First-principles data

| formula | space group | system | theory | result |
|---|---|---|---|---|
| SnLa5Se4 | I4/m | face: (0 0 1), rich: La | r2SCAN+rVV10 | surface energy of the lowest termination of (001) at the La-rich limit 0.71 J/m²; work function of the lowest termination of (001) at the La-rich limit 2.72 eV |
| Pt8V | I4/mmm | (211) facet | DFT (r2SCAN) | work function 5.1 eV |
| Pt3Y7 | P63mc | - | DFT (r2SCAN) | bulk modulus 63 GPa |
| NiAs-type ZrTe | P63/mmc | - | r2SCAN+D4 | density 7.60 g/cm³; states at Fermi level 0.368 per eV per atom |
| La2SbBr2 | R-3m | - | r2SCAN+rVV10 | formation energy -1.9 eV/atom |
| V2PdO6 | C2/c | - | DFT (r2SCAN) | density 4.03 g/cm³; energy above competing phases 21 meV/atom; cohesive energy 5.42 eV/atom |
| MgB2O4 | P21/c | (102) facet | DFT (r2SCAN) | surface energy 1.1 J/m2 |
| Na2CdCl4 | Pbam | (010) surface | DFT (r2SCAN) | surface energy 0.2 J/m2 |
| Al6Cu6Mg | Immm | - | DFT (r2SCAN) | shear modulus 60 GPa; Young's modulus 155 GPa |
| InYTe3 | Ama2 | - | r2SCAN+rVV10 | density 5.14 g/cm³; energy above competing phases 39 meV/atom; cohesive energy 3.89 eV/atom |
| CuBa4 | C2/m | - | optB86b-vdW | net magnetic moment 0.0 μB/atom |
| K4UO5 | P-1 | - | hybrid DFT (HSE06) | computed band gap 4.0 eV |
| Cu7Ge | Pmmn | - | DFT (r2SCAN) | shear modulus 50 GPa; Young's modulus 136 GPa |
| Cd4TeS3 | I-42m | - | DFT (r2SCAN) | formation energy -0.7 eV/atom |
| AgZn2AlO4 | Pmn21 | - | r2SCAN+rVV10 | formation energy -1.9 eV/atom |
| Cr2Si2O7 | C2/m | - | TASK | computed excess of the least direct gap over the band gap in TASK 0.08 eV |
| Al3ScN4 | Cm | Hg replacing Al (Hg_{Al}) | r2SCAN, against HSE06's band edges | defect's donor level, below the conduction-band bottom 4.30 eV; defect's acceptor level, above the valence-band top 1.38 eV; defect's deepest level, from the nearer band edge 1.38 eV; peak of the defect's emission 3.21 eV; defect's classical barrier to capture 5.84 eV |
| PdZnLa2O6 | R-3 | - | hybrid DFT (HSE06) | volume 12 Å³/atom |
| FeZr3N | Cmcm | (130) facet | DFT (r2SCAN) | work function 3.8 eV |
| Rh3EuB | Pm-3m | - | r2SCAN+rVV10 | elongation of the equilibrium shape 1; flatness of the equilibrium shape 1; share of the equilibrium shape on its main form of face 27 %; mean surface energy of the equilibrium shape 2.213 J/m²; formation energy of a 5 nm particle -0.285 eV per atom; sphericity of the equilibrium shape 0.98 |
| ScRh7 | Fm-3m | - | DFT (r2SCAN) | bulk modulus 244 GPa |
| SnCd32Te31 | P-43m | - | r2SCAN+rVV10 | formation energy -0.5 eV/atom |
| CaSeO3 | P21/c | - | hybrid DFT (HSE06) | computed band gap 5.8 eV |
| Ga16Zn7PbGe8N32 | I-42m | - | r2SCANh | computed band gap 1.2 eV |